DFT results

| formula | space group | system | theory | remark | result |
|---|---|---|---|---|---|
| solid Ga2(mmp)2(Me)4 | - | hypothetical molecular crystal isostructural with its indium counterpart, space group P21/c, 2 formula units per primitive cell | rev-vdW-DF2 | - | density 1.434 g/cm³; lattice constant along the unique axis 14.898 angstrom; lowest optical phonon frequency ω_opt(Γ) 30 1/cm |
| polar orthorhombic (Pca21) HfO2 with Y on 18.8% of the cation sites and compensating vacancies on 4.69% of the O sites | - | zero pressure, one Hf26Y6O61 SQS | r2SCAN+rVV10 | the polar phase is strongly distorted | density 9.398 g/cm³; effective polar vibrational mode frequency 269 1/cm |
| solid Ru(C5Me5)(C6H5BN) (C6H5BN has SMILES N#CB1C=CC=C[CH-]1) | - | molecular crystal, space group P21/c, 4 formula units per primitive cell | rev-vdW-DF2 | - | density 1.553 g/cm³; lattice constant along the unique axis 11.529 angstrom |
| HfO2 with the monoclinic P21/c structure and 6.25% cationic substitution by Ti | - | coherent with the (111) plane of the polar phase at +3% biaxial strain, in its own most stable orientation, one SQS supercell (Hf30Ti2O64) | r2SCAN+rVV10 | - | density 10.092 g/cm³; effective polar vibrational mode frequency 328 1/cm |
| polar orthorhombic (Pca21) ZrO2 with Ga on 3.12% of the cation sites, Sc on 3.12% of the cation sites and compensating vacancies on 1.56% of the O sites | - | stress-free, one quasi-random Zr30GaScO63 cell | r2SCAN+rVV10 | - | density 5.929 g/cm³; effective polar vibrational mode frequency 297 1/cm |
| wurtzite AlN with Sc on 8.33% of the cation sites | - | (0001) film at 0% biaxial strain, one quasi-random Al44Sc4N48 cell | r2SCAN+rVV10 | - | density 3.310 g/cm³; effective frequency of polar phonons polarized perpendicular to c 661 1/cm; effective polar phonon frequency along the c axis 588 1/cm |
| HfO2 in the monoclinic P21/c structure, cation sublattice 6.25% occupied by W and 3.12% vacant to compensate the dopant charge | - | zero pressure, one Hf29W2O64 SQS | r2SCAN+rVV10 | - | density 10.050 g/cm³; effective polar vibrational mode frequency 342 1/cm |
| tetragonal P42/nmc HfO2 with Al and V substituting 3.12% and 3.12% of the cations, respectively | - | zero pressure, one Hf30AlVO64 SQS | r2SCAN+rVV10 | the tetragonal cell is distorted, and is tetragonal only on average | density 10.174 g/cm³; effective polar vibrational mode frequency 204 1/cm |
| calcium disilicide (CaSi2) | R-3m | random vacancies on the Si sublattice, 9% of Si sites, equivalent to 6.1 per 100 total lattice sites | DFT-PBEsol | - | density 2.42 g/cm³; ΔV/V0 vs. the defect-free crystal with equal site count (uncertainty ≥ 0.5 percentage points) -2.2 % |
| P21/c-ZrO2 | - | epitaxially strained to the (101) plane of the polar phase at +2% biaxial strain, in its own lowest-energy orientation | r2SCAN+rVV10 | - | density 6.166 g/cm³; effective polar vibrational mode frequency 353 1/cm |
| hexagonal wurtzite AlN | - | (0001) film, equibiaxial strain +2% (tensile positive) | r2SCAN+rVV10 | - | density 3.191 g/cm³; effective frequency of polar phonons polarized perpendicular to c 646 1/cm; effective polar phonon frequency along the c axis 599 1/cm |
| polar orthorhombic (Pca21) ZrO2 with Y on 12.5% of the cation sites and compensating vacancies on 3.12% of the O sites | - | (111)-oriented film at 0% biaxial strain, single Zr28Y4O62 special quasirandom structure | r2SCAN+rVV10 | a more distorted form of the stress-free polar phase is lower | density 5.822 g/cm³; effective polar vibrational mode frequency 286 1/cm |
| Al5W | P6322 | Al randomly substituted for W, 38% of W sites, equivalent to 6.2 per 100 total lattice sites | DFT-PBEsol | - | density 4.63 g/cm³; ΔV/V0 vs. the defect-free crystal with equal site count (uncertainty ≥ 0.5 percentage points) 2.8 % |
| tantalum(III) nitride (TaN) | P-6m2 | O randomly substituted for N, 12% of N sites, equivalent to 5.9 per 100 total lattice sites | DFT-PBEsol | - | density 15.2 g/cm³; ΔV/V0 vs. the defect-free crystal with equal site count (uncertainty ≥ 0.5 percentage points) 0.3 % |
| polar orthorhombic (Pca21) Hf0.5Zr0.5O2 with Sr on 3.12% of the cation sites and compensating vacancies on 1.56% of the O sites | - | zero pressure, one Zr16Hf15SrO63 SQS | r2SCAN+rVV10 | - | density 8.041 g/cm³; effective polar vibrational mode frequency 303 1/cm |
| tantalum(IV) carbide (TaC) | Fm-3m | H randomly substituted for C, 12% of C sites, equivalent to 5.8 per 100 total lattice sites | DFT-PBEsol | - | density 14.7 g/cm³; ΔV/V0 vs. the defect-free crystal with equal site count (uncertainty ≥ 0.5 percentage points) -0.9 % |
| vacancy-compensated Er-doped Hf0.5Zr0.5O2 (monoclinic, P21/c) with 6.25% Er on cation sites and 1.56% vacancies on O sites | - | coherent with the (111) plane of the polar phase at +2% biaxial strain, in its own most stable orientation, one SQS supercell (Hf15Zr15Er2O63) | r2SCAN+rVV10 | - | density 8.245 g/cm³; effective polar vibrational mode frequency 338 1/cm |
| polar orthorhombic (Pca21) ZrO2 with Mg on 6.25% of the cation sites and compensating vacancies on 3.12% of the O sites | - | (111) film at 0% biaxial strain, one quasi-random Zr30Mg2O62 cell | r2SCAN+rVV10 | - | density 5.819 g/cm³; effective polar vibrational mode frequency 266 1/cm |
| Al6Re | Cmcm | random vacancies on the Al sublattice, 7% of Al sites, equivalent to 6.1 per 100 total lattice sites | DFT-PBEsol | the perfect host distorts too; many defects may have changed form on relaxing; not fully relaxed | density 5.06 g/cm³; ΔV/V0 vs. the defect-free crystal with equal site count (uncertainty ≥ 0.5 percentage points) -1.7 % |
| vacancy-compensated Ga-doped Hf0.5Zr0.5O2 (monoclinic, P21/c) with 6.25% Ga on cation sites and 1.56% vacancies on O sites | - | coherent with the (111) plane of the polar phase at +2% biaxial strain, in its own most stable orientation, one SQS supercell (Hf15Zr15Ga2O63) | r2SCAN+rVV10 | - | density 8.077 g/cm³; effective polar vibrational mode frequency 309 1/cm |
| solid Sc(C5Me5)2(allyl) | - | molecular crystal, space group I-4, 4 formula units per primitive cell, hypothetical packing copied from the Lu analogue | rev-vdW-DF2 | - | density 1.160 g/cm³; lattice constant a 22.070 Å; lattice constant c 8.382 Å |
| wurtzite Al0.67Sc0.33N with 8.33% B on the cation sublattice | - | (0001)-oriented film at -1% biaxial strain, single Al28Sc16B4N48 special quasirandom structure | r2SCAN+rVV10 | - | density 3.404 g/cm³; effective frequency of polar phonons polarized perpendicular to c 612 1/cm; effective polar phonon frequency along the c axis 437 1/cm |
| iridium monosilicide (IrSi) | Pnma | random vacancies on the Si sublattice, 24% of Si sites, equivalent to 12.0 per 100 total lattice sites | DFT-PBEsol | a cell changed shape, which a film might not allow | density 13.8 g/cm³; ΔV/V0 vs. the defect-free crystal with equal site count (uncertainty ≥ 0.5 percentage points) -8.7 % |
| crystalline Mn(CO)5Br | - | molecular crystal, orthorhombic, sp. gr. Pnma, 4 f.u. per unit cell | rev-vdW-DF2 | - | density 2.320 g/cm³; minimum cell length 6.011 angstrom; intermediate lattice parameter 11.244 angstrom; largest unit cell dimension 11.642 angstrom; lowest optical phonon frequency ω_opt(Γ) 29 1/cm |